Task: estimate the ωB97M-V//ωB97X-D3(BJ) result for gaseous InEt2(hmds) (name: (bis(trimethylsilyl)amido)diethylindium (INCA-1)).
Answer: cation relaxation energy (E_relaxed − E_neutral geometry) -0.54 eV

Q: What does ωB97M-V//ωB97X-D3(BJ) give for gaseous CBr3 (name: tribromomethyl radical)?
A: The cation relaxation energy (E_relaxed − E_neutral geometry) is -0.36 eV and the energy of the optimised anion relative to the vertically formed anion is -1.16 eV.

Task: estimate the ωB97M-V//ωB97X-D3(BJ) result for gaseous Mg(OAc)2 (name: bis(acetato)magnesium).
Answer: energy of the optimised, rearranged cation relative to the vertically ionised molecule -1.03 eV

Task: estimate the ωB97M-V//ωB97X-D3(BJ) result for gaseous RuMe(CO) (name: carbonyl(methyl)ruthenium).
Answer: cation relaxation energy (E_relaxed − E_neutral geometry) -0.19 eV

Task: estimate the ωB97M-V//ωB97X-D3(BJ) result for gaseous SeHF (name: fluorohydridoselenium).
Answer: cation relaxation energy (E_relaxed − E_neutral geometry) -0.10 eV and energy of the optimised anion relative to the vertically formed anion -1.01 eV

Task: estimate the ωB97M-V//ωB97X-D3(BJ) result for gaseous Si(CF3)Cl3 (name: trichloro(trifluoromethyl)silane).
Answer: cation relaxation energy (E_relaxed − E_neutral geometry) -1.17 eV

Q: What does ωB97M-V//ωB97X-D3(BJ) give for gaseous TaH5 (name: tantalum pentahydride)?
A: The energy of the optimised, rearranged cation relative to the vertically ionised molecule is -2.75 eV and the energy of the optimised anion relative to the vertically formed anion is -0.13 eV.

Task: estimate the ωB97M-V//ωB97X-D3(BJ) result for gaseous MnO3 (name: manganese trioxide) (remark: spin-contaminated).
Answer: energy of the optimised, rearranged cation relative to the vertically ionised molecule -2.12 eV

Q: What does ωB97M-V//ωB97X-D3(BJ) give for gaseous InMe3(NCMe) (name: (acetonitrile)trimethylindium)?
A: The cation relaxation energy (E_relaxed − E_neutral geometry) is -1.06 eV.

Q: What does ωB97M-V//ωB97X-D3(BJ) give for gaseous RuS3 (name: ruthenium trisulfide) (remark: spin-contaminated)?
A: The energy of the optimised, rearranged cation relative to the vertically ionised molecule is -1.54 eV.

Task: estimate the ωB97M-V//ωB97X-D3(BJ) result for gaseous BF2(NH2) (name: aminodifluoroborane).
Answer: cation relaxation energy (E_relaxed − E_neutral geometry) -0.49 eV

Task: estimate the ωB97M-V//ωB97X-D3(BJ) result for gaseous RhI(CO)3 (name: tricarbonyliodorhodium).
Answer: cation relaxation energy (E_relaxed − E_neutral geometry) -0.14 eV and energy of the optimised anion relative to the vertically formed anion -0.44 eV

Task: estimate the ωB97M-V//ωB97X-D3(BJ) result for gaseous Nb(OEt) (name: ethoxoniobium).
Answer: cation relaxation energy (E_relaxed − E_neutral geometry) -0.45 eV and energy of the optimised anion relative to the vertically formed anion -0.03 eV

Q: What does ωB97M-V//ωB97X-D3(BJ) give for gaseous AlCl(SH) (name: chloro(sulfanyl)aluminium)?
A: The cation relaxation energy (E_relaxed − E_neutral geometry) is -0.88 eV and the energy of the optimised anion relative to the vertically formed anion is -0.48 eV.

Q: What does ωB97M-V//ωB97X-D3(BJ) give for gaseous BCl(OEt) (name: chloro(ethoxo)boron)?
A: The cation relaxation energy (E_relaxed − E_neutral geometry) is -1.83 eV and the change in anion energy upon optimization from the neutral structure to loosely bound fragments is -0.76 eV.

Q: What does ωB97M-V//ωB97X-D3(BJ) give for gaseous AlCl3(thf) (name: trichloro(tetrahydrofuran)aluminium)?
A: The cation relaxation energy (E_relaxed − E_neutral geometry) is -0.79 eV.